At the HISS level, orthorhombic InGa$_3$As$_4$ (space group Pmm2) (+1% biaxial strain in the (010) plane) shows a cell volume per atom of 24 A^3/atom.

According to r²SCAN, rhombohedral BaSr$_2$Al$_4$O$_9$ (space group R$\bar{3}$m) has a cell volume per atom of 11 A^3/atom.